PBEsol gives Bi substituting for Pt in a sheet of PtTe2 (1 in 12) an electron affinity of 4.75 eV.
PBE+D3 gives a (110)-oriented surface of NaAgO [I4/mmm] (13.2 Å thick film) an electron affinity of 2.31 eV.
optB88-vdW gives a sheet of MoSTe [P-3m1] (1-layer slab) (remark: doubtful) an electron affinity of 3.39 eV.
PBE predicts that a (010)-oriented surface of stannous sulfide [Pnma] (6.0 Å thick film) has an electron affinity of 4.07 eV. As measured, SnS (Pnma) has an electron affinity of 3.65 eV (single crystal, 300 K, XPS and IPES).
HSE06@PBE predicts that the (010) surface of SnGeO4 [Cmmm] (9.8 Å film) has an electron affinity of 6.06 eV.
r²SCAN predicts that a (010)-oriented surface of InGaAlAs3 [Imm2] (10.3 Å thick film) has an electron affinity of 4.15 eV.
RPBE predicts that a (11-20)-oriented surface of Sn2PbSeTe2 [P3m1] (8.8 Å thick film) has an electron affinity of 3.74 eV.
PBE gives a sheet of Ga2SeS (remark: doubtful) an electron affinity of 3.89 eV.
HSE06+D3(BJ) gives a (010)-oriented surface of In3Al2As4Sb [Cm] (4.3 Å thick film) an electron affinity of 3.38 eV.
HSE06@PBE gives the (010) surface of AlTaO4 [Pbcn] (11.3 Å film) an electron affinity of 2.99 eV.
LAK predicts that a (11-20)-oriented surface of ScInAl2N4 [R-3m] (6.2 Å thick film) has an electron affinity of 4.31 eV.
LDA gives a (11-20)-oriented surface of Al3BAs4 [R3m] (5.8 Å thick film) an electron affinity of 4.84 eV.